{"formula": "amorphous In-Ga-Zn oxide (In:Ga:Zn = 2:1:3)", "case": "Ga atom (bonded to 4 O at 1.82 to 1.89 Å), defect-free, quenched sample 6", "xc": "r2SCAN meta-GGA", "remark": "such values missed their lab check; a learned potential made the glass", "⁷¹Ga QCC (C_Q) [MHz]": 14.5, "EFG asymmetry parameter η": 0.35}
{"formula": "bare bixbyite In2O3(111)", "case": "C atom (bonded to O and 2 C) of intact adsorbed hexafluoroacetylacetone (enol), coverage 0.56 per nm²", "xc": "r2SCAN+rVV10", "r(C-O) [angstrom]": 1.33, "minimum C–C bond length [angstrom]": 1.35, "d_max(C–C) [angstrom]": 1.52, "vertical offset Δz from the highest non-H atom of the pre-adsorption surface [angstrom]": 1.6}
{"formula": "fluorinated monoclinic HfO2(-111), with 18.3 F per nm²", "case": "reaction Hf(PMe3)* + 4 F* → Hf vacancy + HfF4(PMe3)(g) at a top Hf atom (originally bonded to 6 F; already out on the surface, 6.3 Å from its lattice site), in a rebuilt form of the surface, 1.31 nm² cell", "xc": "r2SCAN+rVV10", "remark": "not checked against measurements; a state may be metastable; the surface has many rebuilt forms, and lower ones may exist; the surface is metastable, as it has a lower form", "E_des of the etch product [eV]": 3.39}
{"formula": "amorphous Si2N2O with 1.7 NH2, 3.4 OH and 3.4 NH per nm²", "case": "reaction NH2* + H2O → OH* + NH3 (surface group's replacement), 1.18 nm² supercell", "xc": "r2SCAN+rVV10", "remark": "not checked against measurements; its edge-sharing tetrahedra may be unusually reactive; one patch of a glass that a learned potential made", "net energy change from isolated reactants to isolated products [eV]": -0.29, "reaction energy ΔEr before product desorption, referenced to the separated reactants [eV]": -0.52, "ΔE_des (gaseous product) [eV]": 0.23}
{"formula": "hydroxylated α-Al2O3(0001), with 15.3 bridging OH per nm²", "case": "band of the symmetric Mo-F stretch of F bonded to Mo (mixed with the Al-O stretch of OH bonded to two Al; bend of OH bonded to two Al; one mode per cell) at the reacting site before the step O-H* + O-MoF5* → (O)2MoF4* + HF (earlier: MoF6 binds at O-H and loses F as HF), 1.4 nm² cell", "xc": "r2SCAN+rVV10", "remark": "such values missed their lab check in r2SCAN+rVV10; less sure, as it couples to atoms that were held", "harmonic frequency [1/cm]": 684}
{"formula": "α-cristobalite SiO2(101) with 2.4 –OSiMe3 and 2.4 OH per square nanometre", "case": "reaction O-H* + WF6 → O-WF5* + HF (first ligand exchange), 1.63 nm² supercell", "xc": "r2SCAN+rVV10", "remark": "not checked against measurements", "binding energy of the reactant to the surface (negative if bound) [eV]": -0.37, "net energy change from isolated reactants to isolated products [eV]": 0.12, "overall reaction energy at the most favourable site found (isolated reactants → isolated products) [eV]": 0.04, "reaction energy ΔEr before product desorption, referenced to the separated reactants [eV]": -0.37, "ΔE_des (gaseous product) [eV]": 0.49}
{"formula": "transition state of the gas-phase reaction MoCp2 + SiH3NHSiH3 → MoH(N(SiH3)2)Cp2", "case": "singlet path; second reactant: a molecular model of an imide bridge; surface modeled: silicon nitride", "xc": "ωB97X-D3(BJ)", "imaginary-mode wavenumber (magnitude) [1/cm]": 1136, "d(Mo–Si) of the additional bond between the reactants [angstrom]": 3.09, "Mayer bond index of the additional Mo–Si bond joining the two reactants": 0.15, "q_Hirshfeld (first reactant fragment) [e]": 0.24}
{"formula": "interstitial-type B defect near the boundary of non-crystalline SiO2 on non-crystalline InGaZnO4", "case": "0.6 Å into the amorphous SiO2 from interface 2, bonded to 3 O at charge +3, bonded to 3 O at charge +1, Fermi level at the VBM of amorphous InGaZnO4, against α-rhombohedral B", "xc": "HSE06 hybrid DFT", "remark": "one site in one model; includes a wider rearrangement of the stack; the defect moves or rebonds away from this site; not converged with the cell's size; an unsure charge correction; not checked against measurements", "formation energy of the +3 charge state [eV]": -9.46}
{"formula": "gaseous ZnCl(dmae)", "case": "name: chloro(2-dimethylaminoethoxo)zinc", "xc": "binary-encounter-Bethe (BEB) theory on Hartree-Fock orbitals with an ωB97M-V threshold", "remark": "this method missed its lab check", "peak value of the total electron ionisation cross-section Q_ion [Å²]": 18.8}
{"formula": "surface reaction AlHCl2_ads → AlHCl_ads + Cl_ads on RuAl(110), Al/Ru termination", "xc": "rev-vdW-DF2", "r(Al···Cl) of the scissile bond in the transition structure [angstrom]": 2.64, "magnitude of the TS imaginary frequency with the slab atoms held fixed [1/cm]": 54, "q_Bader(ads) at the TS [e]": 0.12, "zero-point energy correction to the forward activation energy [eV]": -0.02}
{"formula": "Pca2₁ Hf0.5Zr0.5O2 with 12.5% Y on cation sites, compensated by vacancies on 3.12% of O sites", "case": "(001) thin film, in-plane biaxial strain 0%, one Hf14Zr14Y4O62 quasirandom supercell, homogeneous ferroelectric switching along the Pbcm path in which O²⁻ penetrates the cation planes", "xc": "r2SCAN+rVV10", "mean anion shift relative to the cation sublattice [angstrom]": 0.773, "average dynamical charge per anion along the switching path [e]": -2.01}
{"formula": "4H-SiC(000-1) with one H on each top C atom, after adsorbing 12.2 O per nm²", "case": "removal of one surface atom as SiO(g), 0.98 nm² surface cell", "xc": "rev-vdW-DF2//r2SCAN+rVV10", "remark": "not checked against measurements; a rebuilt layer, which a real surface needn't reach; an upper bound; on the hexagonally stacked one of this polytype's two terraces", "ΔE_rem (minimum over sites found, any ligands supplied by the surface) [eV]": 10.85}
{"formula": "single-atom Ni adsorbate on the S face of unsupported Janus 2H MoSSe monolayer", "xc": "HSE06 hybrid DFT", "remark": "such values missed their lab check", "ε(+/0) − Ev [eV]": 1.04, "Ec − ε(+/0) [eV]": 1.06, "CTL (+1/0) w.r.t. vacuum [eV]": -5.03}
{"formula": "Ru at the Σ5 symmetric tilt grain boundary with [001] tilt axis and (310) GB plane in bcc W", "case": "solute concentration at the boundary of 1 atom/0.79 nm²", "xc": "RPBE", "remark": "only its sign in r2SCAN was checked against measurements", "solute-induced change in the work of separation per solute atom in the Rice-Wang model, lowest-energy site on either fracture surface (negative = embrittling) [eV]": -0.71}
{"formula": "C1 N4 Si2", "sg": "Aea2", "case": "Bi_C center, Δμ_Bi = 0 eV, Δμ_C = 0 eV, relative to the elemental phases", "xc": "r2SCAN with HSE06 band edges + a polaron self-interaction correction", "remark": "the host itself is unstable; the chemical potentials are unsure; not converged with the cell's size; not checked against measurements", "formation energy (charge 0, Fermi level at VBM) [eV]": 4.16}
{"formula": "antipolar orthorhombic (Pbca) Hf0.5Zr0.5O2 with Zn on 6.25% of the cation sites and W on 6.25% of the cation sites", "case": "stress-free, one quasi-random Hf14Zr14Zn2W2O64 cell", "xc": "DFT (PBEsol)", "remark": "not checked against measurements", "shortest lattice parameter of the pseudocubic cell [angstrom]": 4.989, "bpc (apc ≤ bpc ≤ cpc) [angstrom]": 5.050, "pseudocubic long-axis length [angstrom]": 5.212}
{"formula": "amorphous phase of In-Ga-Zn-O with 3:2:1 cation stoichiometry", "case": "Ga atom (bonded to 4 O; 3.72 Å from the defect) at an O vacancy holding one H (charge -1; as H on metal; the missing O was bonded to 1 In, 1 Ga and 2 Zn; nearest metals Ga at 1.8 Å, Zn at 2.1 Å, In at 2.4 Å, Zn at 2.7 Å and Ga at 3.2 Å)", "xc": "r2SCAN meta-GGA", "remark": "such values missed their lab check; a learned potential made the glass; it may ionize in a larger cell; metals trap two of the electrons, and in HSE06 such forms are almost never as stable as charge +1", "⁷¹Ga QCC (C_Q) [MHz]": 14.3, "EFG asymmetry parameter η": 0.69}
{"formula": "Co at the Σ3 (112)[1-10] symmetric tilt grain boundary in fcc Rh", "case": "substituting for Rh 3.6 Å from the boundary plane, one solute atom per 0.71 nm²", "xc": "r2SCAN meta-GGA", "remark": "this method missed its lab check", "E_seg relative to a substitutional site in bulk Rh (negative if bound) [eV]": -0.05}
{"formula": "V_O near the orthorhombic Hf0.5Zr0.5O2(100)/amorphous Al2O3 interface", "case": "0.1 Å into the orthorhombic Hf0.5Zr0.5O2 from interface 2, at a site bonded to 1 Al + 1 Hf + 1 Zr", "xc": "r2SCAN meta-GGA", "remark": "one site in one model; a metastable level in HSE06; the same calculation in HSE06 missed its lab check", "(+2/+1) charge transition level above the VBM of orthorhombic Hf0.5Zr0.5O2 [eV]": 3.77, "(+1/0) charge transition level above the VBM of orthorhombic Hf0.5Zr0.5O2 [eV]": 3.22}
{"formula": "baddeleyite (ZrO2)", "case": "(Ta_Zr + v_O) complex, charge -3, on the O site with 3 Zr at 2.05 to 2.16 Å, atom: Zr with 6 O at 2.14 to 2.53 Å and 1 Ta at 2.77 Å, 1.9 Å from the defect", "xc": "r2SCAN ΔSCF", "remark": "such values missed their lab check, which had only other elements", "initial-state Zr 3d binding-energy shift with respect to the pristine crystal [eV]": -2.00}
{"formula": "Ta(110) (clean surface)", "case": "Ga atom (in C2H5Ga; bonded to C, and to 3 Ta of the surface) of reacted GaEt3 (split into C2H5Ga (on Ta), C2H5 (on Ta), C2H4 (on Ta) and H (on Ta)), θ = 0.81 nm⁻²", "xc": "PBEsol ΔSCF on r2SCAN+rVV10 geometries", "remark": "not checked against measurements; other products may be lower", "ΔBE Ga 2p3/2 + φ (ref. Ga bonded to 3 C in gaseous GaEt3, φ of the adsorbate-free surface) [eV]": -1.85}
{"formula": "clean Al(111) surface after addition of 21.8 O/nm²", "case": "recoil ejection of O from the surface, 0.83 nm² slab at 0 K, outermost O launched along the outward normal, 3 bonds to substrate Al", "xc": "RPBE on r2SCAN geometries", "remark": "the same calculation in r2SCAN missed its lab check on differences between elements' cohesive energies", "energy to remove a neutral O atom to infinity without relaxation [eV]": 8.75}
{"formula": "Sb", "sg": "R-3m", "case": "brittle cleavage parallel to the (01-12) crystallographic plane, A7 structure, cleaved between atomic layers separated by 2.92 Å", "xc": "RPBE on rescaled r2SCAN geometries", "remark": "not checked against measurements", "sum of the unrelaxed surface energies of the two cleavage faces (γ1 + γ2) [J/m^2]": 0.692, "rigid-block cohesive strength estimated at the separation of maximum traction in r2SCAN [GPa]": 5.79}
{"formula": "reaction Sc(Me-amd)Cp2* → Sc(CH3NC(CH3)NCH2)Cp2* + H* on Sc/Si-terminated ScSi(010) (axes c < a < b)", "case": "Me-amd: N,N'-dimethylacetamidinate", "xc": "rev-vdW-DF2", "remark": "this method missed its lab check; an adsorbate's ring lies on the surface, and has nearly left its metal; further bonds break past the saddle", "ETS − EIS, with the adsorbed reactant as initial state [eV]": 1.04}